Within DFT (r2SCAN), the Be–Mn complex (Be_Ga–Mn_Ga) in GaN (gallium mononitride) (in its lowest form at each charge) (remark: not checked against measurements) is found to have a trace of the relaxation volume tensor for q = +1, E_F at the VBM of -7.1 Å^3, a V_rel (q = +1, E_F = CBM) of -1.4 Å^3, a sensitivity of the defect formation energy to biaxial tensile strain in the (001) plane, charge state +1, electron chemical potential at the VBM of 158 meV/%, a strain derivative of the defect formation energy for uniaxial stress along [100] (tensile strain positive), charge state +1, E_F at the VBM, minimum over defect orientations of 47 meV/% and a max. dE_f/dε over orientations (uniaxial stress ∥ [100], tensile ε > 0, q = +1, E_F = E_VBM) of 56 meV/%.